crystal  space group  case  functional  remark  result
LiRuIn2  Fm-3m  r2SCAN structure  HSE06 + Boltzmann transport with a constant mean free path  the same calculation in r2SCAN missed its lab check; the mean Hall coefficient's sign depends on the scattering that is assumed  ordinary low-field Hall coefficient RH at 295 K (negative for electrons) -0.533 ×10⁻¹⁰ m³/C
the gas-phase dissociation Mn(CO)3 → Mn(CO)2 + CO  -  -  r2SCAN-D4//ωB97X-D3(BJ)  not checked against measurements  energy required to break the bond at T = 0 K 1.12 eV
H-free a-SiO_xC_y with 9 at.% C (cell composition Si42C10O64)  -  one NH3 molecule, saddle point at a single cell's diffusion bottleneck, in an Si9O9 ring, centered 2.39 Å from the closest atom of the guest-free glass, closest contact d(H–O) = 2.17 Å  r2SCAN+rVV10  the glass is a bond-switching model; for the intact gas, which may also react with the glass  molecular Bader charge 0.06 e; longest intramolecular bond length 1.021 Å; largest atomic displacement u_max (glass atoms only) 0.40 Å; distortion energy of the glass matrix 0.60 eV
gaseous GaMe2(CF3)  -  name: dimethyl(trifluoromethyl)gallium  ωB97X-D3(BJ)  -  Hirshfeld partial charge on gallium 0.53 e; Hirshfeld charge per methyl ligand -0.13 e; net Hirshfeld charge on the CF3 ligand -0.27 e
coincidence interface of Cu(111) with Ti-terminated TiN(111)  -  4:3 heterointerface supercell, azimuthal angle 30°, misfit strain of -2.4% and -2.4% accommodated in TiN  r2SCAN+rVV10  the same calculation in r2SCAN missed its lab check; an idealized interface  work of adhesion 4.20 J m⁻²
wurtzite Al0.75Sc0.25N with Ga on 8.33% of the cation sites  -  (0001) film at -1% biaxial strain, one quasi-random Al32Sc12Ga4N48 cell, uniform polarization reversal through the layered hexagonal structure  PBEsol  the same calculation in r2SCAN+rVV10 missed its lab check; real films switch at far lower fields  forward intrinsic coercive field (maximum-slope estimate from the switching path) 29.0 MV/cm; intrinsic Ec from the steepest slope of the path (backward) 28.7 MV/cm
orthorhombic disilicon dinitride oxide  Cmc21  substitutional Nb on the Si site  DD-RSH-CAM  this method missed its lab check  max. stable charge state q 1 e
SiH4 on H-terminated Si(110), all top-layer Si dangling bonds capped by H  -  molecular adsorption, coverage 0.80 nm⁻²  r2SCAN+rVV10  -  surface deformation energy 0.00 eV; adsorbate contribution to the deformation energy 0.00 eV; interaction energy of the deformed adsorbate and surface -0.15 eV; nonlocal dispersion contribution to the adsorption energy -0.10 eV; change in zero-point energy upon adsorption 0.03 eV; highest harmonic ν̃ of the adsorbate 2238 1/cm
cubic nickel disilicide  Fm-3m  substitutional Zr on the Ni site  PBEsol  not checked against measurements  lowest principal value of the force dipole tensor (positive when it dilates the crystal) 13.4 eV; intermediate eigenvalue of the elastic dipole tensor (positive for lattice expansion) 22.1 eV; largest eigenvalue of the defect force-dipole tensor (positive when the defect expands the lattice) 22.1 eV
an adatom of Ti on free-standing monolayer 1T-HfS2  -  -  HSE06  a further charge may be stable; a charge is only barely stable  upper limit of the stable charge-state range 2 e; most negative thermodynamically stable charge -1 e
Σ53 (950)[001] symmetric tilt grain boundary in bcc W  -  -  LAK + Landauer transport  the same calculation in r2SCAN missed its lab check  ASR (area-specific resistance) 1.50 fΩ m²; average electron reflection coefficient 52.6 %; Landauer–Büttiker conductance per unit area 0.3510 ×10¹⁵ S/m²
Langmuir–Hinshelwood step cyclo[C(CHC)CH(O)CCHCHCH](a) + O(a) → cyclo[C(CHC)CCHCHCCH(O)](a) + OH(a) over Ru(10-15)  -  -  harmonic transition-state theory on rev-vdW-DF2  this method missed its lab check on barriers  log10 of the forward reaction rate per site in s⁻¹ at unit coverages and 200 °C -4.4; log10 of the forward reaction rate per site in s⁻¹ at unit coverages and 300 °C -1.4; log10 of the forward reaction rate per site in s⁻¹ at unit coverages and 400 °C 0.8; log10 of the site-normalized backward rate constant in s⁻¹ at unit coverages, 300 °C 2.4
amorphous In-Zn-O with In:Zn = 1:5  -  Zn atom (with a share of the trapped electrons; neighbours O at 1.96 and 1.96 Å; nearest metal Zn at 2.47 Å; 1.36 Å from the defect) at an O vacancy (charge 0; the missing O was bonded to 4 Zn; nearest metals Zn at 1.4 Å, Zn at 1.7 Å, Zn at 2.1 Å, Zn at 2.5 Å and Zn at 3.6 Å)  r2SCAN ΔSCF  not checked against measurements; a learned potential made the glass  EB(Zn 2p) − ⟨EB(Zn 2p, defect-free film)⟩ 0.73 eV
rutile tin(IV) oxide  -  migration of the As interstitial, path: the lowest for long-range travel, charge +3  HSE06  depends on the cell's size; a rival form or path lies close; not checked against measurements  lowest eigenvalue of the saddle-point elastic dipole tensor relative to the orientation-averaged ground state (positive for lattice expansion) -18.8 eV; intermediate principal value of the saddle-point elastic dipole tensor relative to the orientation-averaged ground state (positive = expansive) 7.0 eV; ΔP_max, largest principal elastic dipole of the transition state after subtracting the orientation-averaged ground-state dipole (positive for dilatation of the crystal) 19.1 eV
gas-phase reaction GeCl3(NEtMe) → GeCl3 + NEtMe  -  -  a collision-limit estimate on ωB97M-V//PBE0-D3(BJ)  not checked against measurements  log10 of an upper bound on the high-pressure rate constant in s⁻¹ at 200 °C -12.8; log10 of an upper bound on the high-pressure rate constant in s⁻¹ at 300 °C -7.1; log10 of an upper bound on the high-pressure rate constant in s⁻¹ at 400 °C -3.1
cubic ruthenium monoaluminide  Pm-3m  unsupported 0.42-nm-thick nanosheet with (110) faces, made, 2 monolayers, 300 K, transport along [1-10]  r2SCAN  not checked against measurements  Sharvin conductance per width GSh/W at a Fermi-level offset of -0.2 eV 5.71 G₀/nm; Sharvin conductance per width GSh/W at a Fermi-level offset of -0.1 eV 6.27 G₀/nm; Sharvin conductance per width GSh/W at a Fermi-level offset of +0.1 eV 4.93 G₀/nm; Sharvin conductance per width GSh/W at a Fermi-level offset of +0.2 eV 4.46 G₀/nm
B3 (zinc blende) GaN substitutionally doped with 4.17 cation% Zn and 4.17 anion% O  -  σ = 0, single SQS configuration, Ga46Zn2N46O2  r2SCAN+rVV10  -  average AIM (Bader) charge of Ga 1.66 e; average AIM (Bader) charge of Zn 1.12 e; average AIM (Bader) charge of N -1.65 e; average AIM (Bader) charge of O -1.33 e
gaseous IrCp(C2H4)  -  name: (cyclopentadienyl)(ethylene)iridium  ωB97M-V//ωB97X-D3(BJ)  not checked against measurements  vertical IP 7.13 eV; first adiabatic ionization energy 6.80 eV; vertical first electron affinity 0.59 eV; electron affinity (adiabatic) 0.92 eV; VDE (anion) 1.09 eV
a free-standing (110) film of 8 cation layers cut from zinc blende (F-43m) GaN  -  indexed on a 4.5 × 4.5 × 4.5 Å cell, bare  r2SCAN+rVV10  not checked against measurements  surface stress fxx (x along the 3.18 Å cell edge, tensile > 0) -1.00 N/m; in-plane surface stress normal to the 3.18 Å lattice vector (positive = tensile) -0.10 N/m; magnitude of the surface stress fxy (x along the 3.18 Å cell edge) 0.00 N/m
hydrogen–helium neutral-atom pair in isolation  -  lowest electronic state identified  scalar-relativistic r2SCAN  -  HOMO eigenvalue at an interatomic distance of 1.2 Å -6.13 eV; HOMO eigenvalue at an interatomic distance of 1.3 Å -6.55 eV; HOMO eigenvalue at an interatomic distance of 1.4 Å -6.89 eV; HOMO eigenvalue at an interatomic distance of 1.5 Å -7.16 eV; HOMO eigenvalue at an interatomic distance of 1.6 Å -7.37 eV; HOMO eigenvalue at an interatomic distance of 1.8 Å -7.66 eV
Ti at the coincidence boundary between Mo (110) and hexagonal wurtzite AlN (000-1) terminated by N  -  0.84 nm² of interface per solute atom, surface cell ratio 6:5, relative rotation 19.5°, residual AlN strain 1.4% / -0.6%  RPBE  the same calculation in r2SCAN missed its lab check; an idealized interface, with no sites tried inside the AlN; includes a transfer of charge that parted faces wouldn't have  solute-induced change in the work of separation per solute atom in the Rice-Wang model, solute on the AlN side after fracture (negative = embrittling) -4.33 eV
bare C54-TiSi2(001)  -  surface Ti atom (bonded to H and 8 Si, and to C and Al of the adsorbate; 0.1 Å above the adsorbate-free surface's top heavy atom) beside intact adsorbed AlMe3, coverage 0.64 per nm²  r2SCAN+rVV10  the thin slab distorts; the surface is metastable, as it has a lower form; a bond of the surface opens  titanium–hydrogen bond length 2.12 Å; minimum Ti–Si bond length 2.52 Å; max. Ti-Si bond distance 3.00 Å; interatomic distance of the Ti-C bond (substrate to adsorbate) 2.55 Å; interatomic distance of the Ti-Al bond (substrate to adsorbate) 3.00 Å
adsorbate-free Cu(111)  -  surface Cu atom (bonded to 9 Cu, and to Cl of the adsorbate; level with the adsorbate-free surface's top heavy atom; one of 6 alike) beside the adsorbed product of the step MoOCl4 → MoOCl3* + Cl*, 1.14 nm⁻² coverage  r2SCAN ΔSCF on r2SCAN+rVV10 geometries  its lab check passed, but had no case like this; may be in another magnetic state; the product may have lower forms  copper 2p3/2 electron binding energy below the Fermi level after calibration against a single experimental peak 932.45 eV; Cu 2p3/2 binding energy shift relative to the substrate peak -0.35 eV; initial-state component of the Cu 2p3/2 binding energy shift with respect to the substrate line -0.34 eV; final-state (screening) contribution to the Cu 2p3/2 binding energy shift from the substrate line -0.01 eV
initially clean m-HfO2(-111) with an adsorbed HF density of 10.7 × 10¹⁴ cm⁻²  -  removal of one surface atom as HfF4(g), 1.31 nm² slab cell  RPBE//r2SCAN+rVV10  not checked against measurements; a rebuilt layer, which a real surface needn't reach; an upper bound  energy cost of removal at the easiest site found, with any ligands abstracted from the surface 1.54 eV